1. diamond-cubic germanium, substitutional Cu impurity, at the measured lattice, charge -1, spin 1, about C3v symmetry, nucleus: Ge with 1 Cu at 2.35 Å and 3 Ge at 2.44 to 2.46 Å, 2.35 Å from the atom with the most spin, mean of 3 alike: HSE06 (remark: the ground state is unsure; probably depends on the cell's size; sensitive to the k-mesh; the isotropic part lacks core polarization) isotropic ⁷³Ge hyperfine constant -33.4 MHz, anisotropic ⁷³Ge hyperfine coupling constant b (A∥ = a + 2b) -5.02 MHz